| formula | symmetry | case | theory | theoretical energy band gap [eV] | measured |
|---|---|---|---|---|---|
| tetragonal In (indium) | I4/mmm | (101)-oriented surface, 16.6 Å slab | DFT-PBE | 0.00 | bulk In (I4/mmm): band gap = 0 eV (a metal, no gap) |